- Ti47VBeGe47 in Pm: r²SCAN (remark: the magnetic order is undecided) total magnetic moment per atom 0.00 μB per atom
- SiAsS in Pnna: HSE06+D3 total magnetic moment per atom 0.00 μB per atom
- KCu5S3 in Cmcm: r²SCAN total magnetic moment per atom 0.00 μB per atom
- SnGe2Si in Pna21: r²SCAN total magnetic moment per atom 0.00 μB per atom
- Co2Ni7 in P-31m: r²SCAN total magnetic moment per atom 0.97 μB per atom
- NaSbSe2 in Fd-3m: r²SCAN+rVV10 total magnetic moment per atom 0.00 μB per atom
- ThMgAl44Si14 in P2: r²SCAN total magnetic moment per atom 0.00 μB per atom
- HfRu8Si7 in P4/mmm: r²SCAN total magnetic moment per atom 0.00 μB per atom
- AgGaTe2 in P-4m2: r²SCAN total magnetic moment per atom 0.00 μB per atom
- calcite-type CrBO3: HSE06 total magnetic moment per atom 0.00 μB per atom
- Ti3CN2 in Immm: r²SCAN total magnetic moment per atom 0.00 μB per atom
- FeCo4Ni5 in Cmmm: r²SCAN total magnetic moment per atom 1.41 μB per atom
- L12 HfPt3 in Pm-3m: r²SCAN total magnetic moment per atom 0.00 μB per atom
- CaPbV2O8 in C2: r²SCAN total magnetic moment per atom 0.00 μB per atom
- cubic antiperovskite Ca3GeO: r²SCAN total magnetic moment per atom 0.00 μB per atom
- Zr2CO in C2/c: r²SCAN total magnetic moment per atom 0.00 μB per atom
- La7YO12 in P3m1: HSE06 total magnetic moment per atom 0.00 μB per atom
- Mg2BeZn3P4 in P-3m1: r²SCAN total magnetic moment per atom 0.00 μB per atom
- Sr3PtHfSnO9 in P2_1/c: r²SCAN total magnetic moment per atom 0.00 μB per atom
- VS in C2/m: r²SCAN+rVV10 total magnetic moment per atom 0.00 μB per atom
- Ac3Sb2N in Pnma: r²SCAN+rVV10 total magnetic moment per atom 0.00 μB per atom
- MoO3 in P6_3/m: r²SCAN total magnetic moment per atom 0.00 μB per atom
- Sr4Cu3ReO12 in I4/mmm: r²SCAN+U total magnetic moment per atom 0.00 μB per atom
- ZrRu6AlC2 in P4/mmm: r²SCAN total magnetic moment per atom 0.00 μB per atom
- Mg3Si2Te6 in P-31c: r²SCAN total magnetic moment per atom 0.00 μB per atom
- GaPaSe4 in I4_1/a: r²SCAN total magnetic moment per atom 0.00 μB per atom
- B7AsO12 in P2_13: r²SCAN total magnetic moment per atom 0.00 μB per atom
- W8ZnSi in P4/nmm: r²SCAN total magnetic moment per atom 0.00 μB per atom
- In2Hf4N3 in P-3m1: r²SCAN total magnetic moment per atom 0.00 μB per atom
- ordered InGa0.5Al0.5O3 in P-6m2: r²SCAN total magnetic moment per atom 0.00 μB per atom
- LiNi2Al in Fm-3m: r²SCAN total magnetic moment per atom 0.08 μB per atom
- Fe3Ir13 in Amm2: r²SCAN total magnetic moment per atom 0.00 μB per atom